| Crystal | Symmetry | Method | r²SCANh bandgap E_g [eV] |
|---|---|---|---|
| AlVO3 | R-3 | r²SCANh | 1.52 |